Relaxed structures from a DFT study of these cases:
- an antiparallel bilayer of CdI2-type ZnCl2 in AbC AcB stacking; sites lettered from the bottom, anions in capitals
- an antiparallel bilayer of CdI2-type ZnCl2 midway between AbC AcB and AbC BaC stacking; sites lettered from the bottom, anions in capitals
- an antiparallel bilayer of CdI2-type ZnCl2 in AbC CbA stacking; sites lettered from the bottom, anions in capitals
- an antiparallel bilayer of CdI2-type ZnCl2 sliding from AbC AcB to AbC BaC stacking; sites lettered from the bottom, anions in capitals
- an antiparallel bilayer of CdI2-type ZnCl2 with its upper layer shifted 1/6 of the cell's long diagonal from AbC CbA stacking; sites lettered from the bottom, anions in capitals
- an antiparallel bilayer of CdI2-type ZnCl2 with its upper layer shifted 5/12 of the cell's long diagonal from AbC CbA stacking; sites lettered from the bottom, anions in capitals

They can include metastable forms, forms that only their symmetry keeps from distorting, and reference structures, such as a clean host or a free molecule. Many lattices were held, and may come from another functional.

A free-standing sheet (4 Cl and 2 Zn atoms), relaxed in r2SCAN+rVV10:
6
Lattice="3.054 -1.7632 0 3.054 1.7632 0 0 0 23" pbc="T T F"
Cl 0 0 6.935
Zn 2.036 0 8.305
Cl 4.072 0 9.675
Cl 4.072 0 13.325
Zn 2.036 0 14.695
Cl 0 0 16.065

A free-standing sheet (4 Cl and 2 Zn atoms), relaxed in r2SCAN+rVV10 with the layers' lateral shift held:
6
Lattice="3.054 -1.7632 0 3.054 1.7632 0 0 0 23" pbc="T T F"
Cl 0.007 0 7.047
Zn 2.041 0 8.417
Cl 4.06 0 9.787
Cl 5.1 0 13.213
Zn 3.05 0 14.583
Cl 1.012 0 15.953

A free-standing sheet (4 Cl and 2 Zn atoms), relaxed in r2SCAN+rVV10:
6
Lattice="3.054 -1.7632 0 3.054 1.7632 0 0 0 23" pbc="T T F"
Cl 0 0 7.215
Zn 2.036 0 8.585
Cl 4.072 0 9.953
Cl 0 0 13.047
Zn 4.072 0 14.415
Cl 2.036 0 15.785

A free-standing sheet (4 Cl and 2 Zn atoms), relaxed in r2SCAN+rVV10 with the layers' lateral shift held:
6
Lattice="3.054 -1.7632 0 3.054 1.7632 0 0 0 23" pbc="T T F"
Cl 6.105 0 7.184
Zn 2.034 0 8.554
Cl 4.077 0 9.922
Cl 0.507 0 13.078
Zn 4.582 0 14.446
Cl 2.547 0 15.816

A free-standing sheet (4 Cl and 2 Zn atoms), relaxed in r2SCAN+rVV10 with the layers' lateral shift held:
6
Lattice="3.054 -1.7632 0 3.054 1.7632 0 0 0 23" pbc="T T F"
Cl 6.107 0 7.17
Zn 2.035 0 8.54
Cl 4.073 0 9.909
Cl 1.019 0 13.091
Zn 5.089 0 14.46
Cl 3.053 0 15.83

A free-standing sheet (4 Cl and 2 Zn atoms), relaxed in rev-vdW-DF2:
6
Lattice="3.0739 -1.7747 0 3.0739 1.7747 0 0 0 23" pbc="T T F"
Cl 0 0 6.946
Zn 2.049 0 8.325
Cl 4.098 0 9.704
Cl 4.098 0 13.296
Zn 2.049 0 14.675
Cl 0 0 16.054

A free-standing sheet (4 Cl and 2 Zn atoms), relaxed in rev-vdW-DF2 with the layers' lateral shift held:
6
Lattice="3.0739 -1.7747 0 3.0739 1.7747 0 0 0 23" pbc="T T F"
Cl 0.009 0 7.046
Zn 2.053 0 8.425
Cl 4.086 0 9.805
Cl 5.134 0 13.195
Zn 3.071 0 14.575
Cl 1.017 0 15.954

A free-standing sheet (4 Cl and 2 Zn atoms), relaxed in rev-vdW-DF2:
6
Lattice="3.0739 -1.7747 0 3.0739 1.7747 0 0 0 23" pbc="T T F"
Cl 0 0 7.197
Zn 2.049 0 8.576
Cl 4.098 0 9.955
Cl 0 0 13.045
Zn 4.098 0 14.424
Cl 2.049 0 15.803

A free-standing sheet (4 Cl and 2 Zn atoms), relaxed in rev-vdW-DF2 with the layers' lateral shift held:
6
Lattice="3.0739 -1.7747 0 3.0739 1.7747 0 0 0 23" pbc="T T F"
Cl 6.144 0 7.176
Zn 2.048 0 8.555
Cl 4.104 0 9.934
Cl 0.51 0 13.066
Zn 4.611 0 14.445
Cl 2.563 0 15.824

A free-standing sheet (4 Cl and 2 Zn atoms), relaxed in rev-vdW-DF2 with the layers' lateral shift held:
6
Lattice="3.0739 -1.7747 0 3.0739 1.7747 0 0 0 23" pbc="T T F"
Cl 6.147 0 7.161
Zn 2.049 0 8.541
Cl 4.1 0 9.919
Cl 1.026 0 13.081
Zn 5.123 0 14.459
Cl 3.073 0 15.839

A free-standing sheet (4 Cl and 2 Zn atoms), relaxed in optB86b-vdW:
6
Lattice="3.0654 -1.7698 0 3.0654 1.7698 0 0 0 23" pbc="T T F"
Cl 0 0 6.95
Zn 2.044 0 8.331
Cl 4.087 0 9.712
Cl 4.087 0 13.288
Zn 2.044 0 14.669
Cl 0 0 16.05

A free-standing sheet (4 Cl and 2 Zn atoms), relaxed in optB86b-vdW with the layers' lateral shift held:
6
Lattice="3.0654 -1.7698 0 3.0654 1.7698 0 0 0 23" pbc="T T F"
Cl 0.01 0 7.051
Zn 2.048 0 8.432
Cl 4.074 0 9.814
Cl 5.121 0 13.187
Zn 3.062 0 14.568
Cl 1.013 0 15.949

A free-standing sheet (4 Cl and 2 Zn atoms), relaxed in optB86b-vdW:
6
Lattice="3.0654 -1.7698 0 3.0654 1.7698 0 0 0 23" pbc="T T F"
Cl 0 0 7.197
Zn 2.044 0 8.578
Cl 4.087 0 9.958
Cl 0 0 13.042
Zn 4.087 0 14.422
Cl 2.044 0 15.803

A free-standing sheet (4 Cl and 2 Zn atoms), relaxed in optB86b-vdW with the layers' lateral shift held:
6
Lattice="3.0654 -1.7698 0 3.0654 1.7698 0 0 0 23" pbc="T T F"
Cl 6.127 0 7.175
Zn 2.042 0 8.556
Cl 4.093 0 9.936
Cl 0.508 0 13.064
Zn 4.599 0 14.444
Cl 2.557 0 15.825

A free-standing sheet (4 Cl and 2 Zn atoms), relaxed in optB86b-vdW with the layers' lateral shift held:
6
Lattice="3.0654 -1.7698 0 3.0654 1.7698 0 0 0 23" pbc="T T F"
Cl 6.13 0 7.16
Zn 2.043 0 8.541
Cl 4.089 0 9.921
Cl 1.023 0 13.079
Zn 5.109 0 14.459
Cl 3.065 0 15.84

A free-standing sheet (4 Cl and 2 Zn atoms), relaxed in LDA:
6
Lattice="3.001 -1.7326 0 3.001 1.7326 0 0 0 23" pbc="T T F"
Cl 0 0 7.005
Zn 2.001 0 8.359
Cl 4.001 0 9.715
Cl 4.001 0 13.285
Zn 2.001 0 14.641
Cl 0 0 15.995

A free-standing sheet (4 Cl and 2 Zn atoms), relaxed in LDA with the layers' lateral shift held:
6
Lattice="3.001 -1.7326 0 3.001 1.7326 0 0 0 23" pbc="T T F"
Cl 0.005 0 7.126
Zn 2.003 0 8.481
Cl 3.994 0 9.836
Cl 5.008 0 13.164
Zn 2.999 0 14.519
Cl 0.996 0 15.874

A free-standing sheet (4 Cl and 2 Zn atoms), relaxed in LDA:
6
Lattice="3.001 -1.7326 0 3.001 1.7326 0 0 0 23" pbc="T T F"
Cl 0 0 7.294
Zn 2.001 0 8.648
Cl 4.001 0 10.004
Cl 0 0 12.997
Zn 4.001 0 14.352
Cl 2.001 0 15.706

A free-standing sheet (4 Cl and 2 Zn atoms), relaxed in LDA with the layers' lateral shift held:
6
Lattice="3.001 -1.7326 0 3.001 1.7326 0 0 0 23" pbc="T T F"
Cl 5.999 0 7.269
Zn 1.999 0 8.624
Cl 4.005 0 9.979
Cl 0.499 0 13.021
Zn 4.502 0 14.376
Cl 2.502 0 15.731

A free-standing sheet (4 Cl and 2 Zn atoms), relaxed in LDA with the layers' lateral shift held:
6
Lattice="3.001 -1.7326 0 3.001 1.7326 0 0 0 23" pbc="T T F"
Cl 6.001 0 7.251
Zn 2 0 8.605
Cl 4.003 0 9.96
Cl 1.002 0 13.04
Zn 5.001 0 14.395
Cl 3 0 15.749

A free-standing sheet (4 Cl and 2 Zn atoms), relaxed in r2SCAN+rVV10 with the layers' lateral shift held:
6
Lattice="3.054 -1.7632 0 3.054 1.7632 0 0 0 23" pbc="T T F"
Cl 3.053 1.757 7.111
Zn 2.035 -0.002 8.481
Cl 4.074 0.009 9.85
Cl 1.02 0.432 13.15
Zn 5.089 0.443 14.519
Cl 3.053 0.447 15.889
